DFT results

disilicon dinitride oxide in Cmc21, no. 36, sinoite structure (lattice parameters c < b < a), tension along [100] under uniaxial stress by r²SCAN => stiffness of the softest long-wavelength acoustic mode at a tensile strain of 20% 51.5 GPa, stiffness of the softest long-wavelength acoustic mode at a tensile strain of 27.5% 30.1 GPa
VSi2 in P6222, C40 structure, in tension along [0001], other stresses relaxed by r²SCAN (remark: run without spin, though a magnetic state lies lower at the highest stress) => stiffness of the softest long-wavelength acoustic mode at a tensile strain of 17.5% 30.9 GPa
ruthenium in Fm-3m, no. 225, compressive loading in the [111] direction, uniaxial stress state by r²SCAN (remark: past the first instability in r2SCAN) => stiffness of the softest long-wavelength acoustic mode at 6% compressive strain 103.3 GPa, stiffness of the softest long-wavelength acoustic mode at 8% compressive strain 84.8 GPa, stiffness of the softest long-wavelength acoustic mode at 14% compressive strain 17.1 GPa
platinum dialuminide in Fm-3m, no. 225, CaF2-type lattice under a superposed hydrostatic pressure of 8 GPa, sheared in the (001) plane in the [110] direction, other stresses relaxed, referenced to the compressed state by r²SCAN => effective elastic constant of the slowest sound wave at shear strain γ = 7% 16.8 GPa
titanium dioxide in P42/mnm, no. 136, rutile-type structure, shear on (110) along [001], other stresses relaxed by r²SCAN (remark: past the first instability in r2SCAN) => effective elastic constant of the slowest sound wave at shear strain γ = 3.5% 46.0 GPa, effective elastic constant of the slowest sound wave at shear strain γ = 7% 45.0 GPa, effective elastic constant of the slowest sound wave at shear strain γ = 14% 40.1 GPa, effective elastic constant of the slowest sound wave at shear strain γ = 21% 29.8 GPa
magnesium aluminate in Fd-3m, no. 227, spinel, (111)[1-10] shear, all other stress components relaxed by r²SCAN (remark: past the first instability in r2SCAN) => effective elastic constant of the slowest sound wave at shear strain γ = 28% 40.5 GPa, effective elastic constant of the slowest sound wave at shear strain γ = 31.5% 46.3 GPa, effective elastic constant of the slowest sound wave at shear strain γ = 35% 39.7 GPa, effective elastic constant of the slowest sound wave at shear strain γ = 38.5% 20.5 GPa
boron arsenide in F-43m, no. 216, (111) equi-biaxial tensile straining with free Poisson relaxation perpendicular to the plane by r²SCAN => stiffness of the softest long-wavelength acoustic mode at 16% biaxial strain 35.1 GPa
ceria in Fm-3m, no. 225, C1 fluorite lattice, fully relaxed shear along [100] on the (001) plane by r²SCAN (remark: past the first instability in r2SCAN) => effective elastic constant of the slowest sound wave at shear strain γ = 28% 10.9 GPa, effective elastic constant of the slowest sound wave at shear strain γ = 31.5% 1.2 GPa, effective elastic constant of the slowest sound wave at shear strain γ = 35% -8.6 GPa, effective elastic constant of the slowest sound wave at shear strain γ = 38.5% -18.9 GPa